First-principles data

Calculations on NiRh3Pt4 (I4/mmm) with DFT (r2SCAN) yield an average QTAIM atomic volume of Ni of 10.0 Å^3, an average QTAIM atomic volume of Rh of 13.6 Å^3 and an average QTAIM atomic volume of Pt of 15.8 Å^3.

Calculations on hexagonal Ga$_{3}$Co$_{2}$Y (P6/mmm) with DFT (r2SCAN) yield an average QTAIM atomic volume of Y of 15.7 Å^3, an average QTAIM atomic volume of Co of 14.4 Å^3 and an average QTAIM atomic volume of Ga of 16.2 Å^3.

Calculations on tetragonal GaPt$_{3}$ (P4/mbm) with DFT (r2SCAN) yield a modulus of rigidity (G) of 70.1 GPa, a Young's modulus E of 191 GPa, a Poisson coefficient of 0.36, a D$_{calc}$ of 18.2 g/cm3, a B of 234 GPa and an elastic anisotropy (universal index) of 0.27.

Calculations on monoclinic KVO$_{2}$(SeO$_{4}$)·H$_{2}$O (P2$_{1}$/c) with DFT (r2SCAN) yield a nearest-neighbour H–O distance of 0.97 Å, a nearest-neighbour Se–O distance of 1.62 Å, a nearest-neighbour V–O distance of 1.62 Å and a nearest-neighbour K–O distance of 2.75 Å.

Calculations on monoclinic NiBi$_{2}$F$_{8}$ (C2/m) with r2SCAN+U+rVV10 shifted to the HSE06 gap yield a long-wavelength limit of the optical refractive index n$_{∞}$ of 1.78, an electronic dielectric constant of 3.18, a refractive index at a wavelength of 589 nm of 1.81, an optical birefringence (λ → ∞) of 0.091, a Δn(589 nm) of 0.093 and an Abbe value of 46.

Calculations on LaNi9In2 (P4/mbm) with DFT (r2SCAN) yield a mean Bader charge on lanthanum atoms of 1.47 e, a mean Bader charge on nickel atoms of -0.25 e and a mean Bader charge on indium atoms of 0.40 e.

With DFT (r2SCAN), we obtain for tetragonal Cu$_{2}$YbCa$_{2}$O$_{4}$Cl$_{2}$ (I4/mmm) a magnitude of the Yb spin magnetic moment with spin-orbit coupling of 0.47 Bohr magnetons and a magnitude of the Cu spin magnetic moment with spin-orbit coupling of 0.18 Bohr magnetons.

Calculations on hexagonal Y$_{2}$RbCsS$_{4}$ (P$\bar{6}$m2) with r2SCAN with spin–orbit coupling yield a VB spin splitting of 0.00 meV and a conduction-band spin splitting of 0.00 meV.

With DFT (r2SCAN), we obtain for Ni2Sb3 (R-3c) an interband part of Im ε(ω) at a photon energy of 0.5 eV of 47, an interband part of Im ε(ω) at a photon energy of 0.75 eV of 89, an interband part of Im ε(ω) at a photon energy of 1 eV of 58, an interband part of Im ε(ω) at a photon energy of 1.25 eV of 38, an interband part of Im ε(ω) at a photon energy of 1.5 eV of 38 and an interband part of Im ε(ω) at a photon energy of 2 eV of 25.

With r2SCAN+rVV10 shifted to the HSE06 gap, we obtain for orthorhombic Na$_{2}$RbGe$_{2}$Br$_{7}$ (Imm2) a long-wavelength limit of the optical refractive index n$_{∞}$ of 2.23, an electronic dielectric constant of 4.97, a refractive index at a wavelength of 589 nm of 2.52, an optical birefringence (λ → ∞) of 0.342, a Δn(589 nm) of 0.615 and a photon energy at which the direct absorption coefficient reaches 1 μm⁻¹ of 1.89 eV.

With r2SCAN+U+rVV10, we obtain for Cs2SrMnCl6 (Fm-3m) a maximum chlorine nuclear quadrupole resonance (NQR) frequency of 5.50 MHz.

With DFT (r2SCAN), we obtain for double perovskite TiZnLa$_{2}$O$_{6}$ a stiffness coefficient c$_{11}$ of 285 GPa, a stiffness coefficient c$_{12}$ of 118 GPa, a stiffness coefficient c$_{13}$ of 136 GPa, a stiffness coefficient c$_{22}$ of 220 GPa, a stiffness coefficient c$_{23}$ of 119 GPa and a stiffness coefficient c$_{33}$ of 252 GPa.

With r2SCAN+rVV10, we obtain for rhombohedral In$_{2}$Mg$_{3}$Se$_{6}$ (R3) an average QTAIM atomic volume of Mg of 6.8 Å^3, an average QTAIM atomic volume of In of 20.9 Å^3 and an average QTAIM atomic volume of Se of 40.4 Å^3.

With DFT (r2SCAN), we obtain for BaRh2Zn (R3m) a saturation magnetisation μ_0M_s of 0.045 T and a spin polarization P at the Fermi energy of -74 %.

Calculations on tetragonal Ni$_{2}$SrGeP (I4mm) with DFT (r2SCAN) yield a modulus of rigidity (G) of 45.0 GPa, a Young's modulus E of 110 GPa, a Poisson coefficient of 0.22, a D$_{calc}$ of 6.05 g/cm3, a B of 56.1 GPa and an elastic anisotropy (universal index) of 1.9.

Calculations on tetragonal MgLaSr$_{2}$ (P4mm) with DFT (r2SCAN) yield an atomic volume of 43 Å³/atom.